Computed values

gaseous HfO2, name: hafnium dioxide
functional: ωB97M-V//ωB97X-D3(BJ)
adiabatic ionization energy: 9.00 eV

gaseous GaF2Br, name: bromodifluorogallium
functional: B2GP-PLYP-D3(BJ)//ωB97X-D3(BJ)
remark: not checked against measurements
adiabatic ionization energy: 11.33 eV
vertical electron affinity: 0.62 eV
adiabatic electron affinity: 1.86 eV
anion vertical detachment energy: 3.16 eV

gaseous InCl(NEt2), name: chloro(diethylamido)indium
functional: B2GP-PLYP-D3(BJ)//ωB97X-D3(BJ)
remark: not checked against measurements; the ion is at best metastable
adiabatic ionization energy: 6.92 eV

gaseous Hmmp, name: 1-methoxy-2-methyl-2-propanol
functional: r²SCAN-D4//ωB97X-D3(BJ)
adiabatic ionization energy: 8.37 eV

gaseous TaF3(OiPr), name: trifluoro(isopropoxo)tantalum
functional: ωB97M-V//ωB97X-D3(BJ)
remark: not checked against measurements
adiabatic ionization energy: 6.43 eV

gaseous Sn(CH2SiMe3)Cl2, name: dichloro(trimethylsilylmethyl)tin
functional: ωB97M-V//ωB97X-D3(BJ)
remark: not checked against measurements
adiabatic ionization energy: 7.31 eV

gaseous Ir(CO)2, name: dicarbonyliridium
functional: CCSD(T)//ωB97X-D3(BJ)
remark: not checked against measurements; a ground state's spin is unsure; the ion may have a lower form
adiabatic ionization energy: 8.44 eV

gaseous InCl3(AsH3), name: (arsine)trichloroindium
functional: ωB97M-V//ωB97X-D3(BJ)
remark: not checked against measurements; DFT may falsely share the charge between the ion's pieces
adiabatic ionization energy (the cation is in loosely held pieces): 9.53 eV

gaseous SiBrI3, name: bromotriiodosilane
functional: B2GP-PLYP-D3(BJ)//ωB97X-D3(BJ)
remark: not checked against measurements
adiabatic ionization energy (the cation is rearranged): 9.14 eV
vertical electron affinity: 0.70 eV
adiabatic electron affinity: 1.65 eV
anion vertical detachment energy: 2.65 eV

gaseous GeCl2(dmae), name: dichloro(2-dimethylaminoethoxo)germanium
functional: ωB97M-V//ωB97X-D3(BJ)
remark: not checked against measurements
adiabatic ionization energy: 5.84 eV

gaseous HCl, name: hydrogen chloride
functional: ωB97M-V//ωB97X-D3(BJ)
remark: not checked against measurements
adiabatic ionization energy: 12.63 eV

gaseous FeCp(SiH3)(CO)2, name: dicarbonyl(cyclopentadienyl)(silyl)iron
functional: PBE0-D3(BJ)//ωB97X-D3(BJ)
remark: not checked against measurements; the double hybrid and the other functionals disagree
adiabatic ionization energy: 7.47 eV

gaseous AsCl(NEtMe), name: chloro(ethylmethylamido)arsenic
functional: ωB97M-V//ωB97X-D3(BJ)
remark: not checked against measurements
adiabatic ionization energy: 6.72 eV

gaseous Al(tBu)2, name: bis(tert-butyl)aluminium
functional: r²SCAN-D4//ωB97X-D3(BJ)
adiabatic ionization energy: 5.95 eV

gaseous NH2, name: amino radical
functional: PBE0-D3(BJ)//ωB97X-D3(BJ)
adiabatic ionization energy: 11.09 eV

gaseous OsI4, name: osmium tetraiodide
functional: r²SCAN-D4//ωB97X-D3(BJ)
remark: not checked against measurements; the ion may have a lower form
adiabatic ionization energy: 7.79 eV

gaseous RuF3, name: ruthenium trifluoride
functional: r²SCAN-D4//ωB97X-D3(BJ)
remark: not checked against measurements; a ground state's spin is unsure
adiabatic ionization energy: 10.34 eV

gaseous IrFCl2, name: dichlorofluoroiridium
functional: B2GP-PLYP-D3(BJ)//ωB97X-D3(BJ)
remark: not checked against measurements; a ground state's spin is unsure
adiabatic ionization energy: 9.67 eV

gaseous OsS, name: osmium monosulfide
functional: ωB97M-V//ωB97X-D3(BJ)
remark: not checked against measurements; a ground state's spin is unsure
adiabatic ionization energy: 8.50 eV

gaseous Co(CO)(SMe2), name: carbonyl(dimethyl sulfide)cobalt
functional: ωB97M-V//ωB97X-D3(BJ)
remark: not checked against measurements
adiabatic ionization energy: 5.63 eV

gaseous SbCl2(NHMe), name: dichloro(methylamido)antimony
functional: PBE0-D3(BJ)//ωB97X-D3(BJ)
remark: not checked against measurements; the ion is at best metastable
adiabatic ionization energy: 8.52 eV

gaseous BMe2(NHMe), name: dimethyl(methylamino)borane
functional: ωB97M-V//ωB97X-D3(BJ)
remark: not checked against measurements
adiabatic ionization energy: 8.97 eV

gaseous C7H4F3 (SMILES FC(F)(F)c1cc[c]cc1)
functional: ωB97M-V//ωB97X-D3(BJ)
remark: not checked against measurements
adiabatic ionization energy: 8.53 eV

gaseous ZrH(NHMe)2, name: hydridobis(methylamido)zirconium
functional: ωB97M-V//ωB97X-D3(BJ)
remark: not checked against measurements
adiabatic ionization energy: 5.86 eV